DFT results

With r2SCAN+rVV10, we obtain for tetragonal Ca2InTe4Th (space group I4/mmm, tetragonal) an E_f of -1.33 eV atom⁻¹.

With DFT-r2SCAN, we obtain for tetragonal GaLiPt2 (space group P4/mmm, tetragonal) an E_f of -0.77 eV atom⁻¹.

With DFT-r2SCAN, we obtain for PdZn3 (space group I4/mmm) an E_f of -0.38 eV atom⁻¹.

With DFT-PBEsol, we obtain for monoclinic B4Mo2NbTa (space group Pm, monoclinic) an E_f of -0.71 eV atom⁻¹.

With r2SCAN+rVV10, we obtain for monoclinic Cs2Hf9N12 (space group P2_1/c, monoclinic) an E_f of -1.77 eV atom⁻¹.

Calculations on triclinic Hf3N16Na4Ti9 (space group P1, triclinic) with DFT-r2SCAN yield an E_f of -1.61 eV atom⁻¹.

With r2SCAN+rVV10, we obtain for Na2HfO3 (space group R-3) an E_f of -2.81 eV atom⁻¹.

Calculations on tetragonal Al8Ta3Ti (space group P4/mmm, tetragonal) with DFT-r2SCAN yield an E_f of -0.35 eV atom⁻¹.

With DFT-HSE06, we obtain for LiBiOTe (space group P4/nmm) an E_f of -0.91 eV atom⁻¹.

Calculations on tetragonal Li2MgO2 (space group P4_2/nmc, tetragonal) with DFT-r2SCAN yield an E_f of -2.28 eV atom⁻¹.

With DFT-PBEsol, we obtain for cubic PdSnTi2 (space group Fm-3m, cubic) an E_f of -0.38 eV atom⁻¹.

Calculations on monoclinic NaP2S6Y (space group C2, monoclinic) with r2SCAN+rVV10 yield an E_f of -1.05 eV atom⁻¹.

Calculations on trigonal Al3Ge2O14SbSr3 (space group P321, trigonal) with DFT-r2SCAN yield an E_f of -2.77 eV atom⁻¹.

Calculations on cubic BaCs2O4Si (space group P2_13, cubic) with DFT-r2SCAN yield an E_f of -2.60 eV atom⁻¹.

With DFT-r2SCAN, we obtain for orthorhombic Au2Ca5Tl4 (space group Pbam, orthorhombic) an E_f of -0.61 eV atom⁻¹.

With r2SCAN+U, we obtain for triclinic Fe2O11Si4 (space group P-1, triclinic) an E_f of -2.64 eV atom⁻¹.

Calculations on orthorhombic ordered Bi2Se1.5S1.5 (space group Pmc2_1, orthorhombic) with r2SCAN+D4 yield an E_f of -0.43 eV atom⁻¹.

With DFT-r2SCAN, we obtain for tetragonal Al2As4CdSn (space group I-4, tetragonal) an E_f of -0.40 eV atom⁻¹.

With r2SCAN+rVV10, we obtain for orthorhombic AgAlSeTe (space group I2_12_12_1, orthorhombic) an E_f of -0.54 eV atom⁻¹.

Calculations on tetragonal Ba2CdN2 (space group I4/mmm, tetragonal) with DFT-r2SCAN yield an E_f of -0.43 eV atom⁻¹.

With DFT-r2SCAN, we obtain for orthorhombic GeO2 (space group Pbcn, orthorhombic) an E_f of -1.80 eV atom⁻¹. When GeO2 (phase not stated) is measured, the formation enthalpy is -537.5 kJ/mol (298 K).

Calculations on tetragonal LiPd2Zr2 (space group I4/mmm, tetragonal) with DFT-r2SCAN yield an E_f of -0.55 eV atom⁻¹.

Calculations on orthorhombic Cs2F2GdH4Na (space group Imm2, orthorhombic) with r2SCAN+rVV10 yield an E_f of -1.45 eV atom⁻¹.

With r2SCAN+D4, we obtain for trigonal Sb7Se17Ta4 (space group P3, trigonal) an E_f of -0.50 eV atom⁻¹.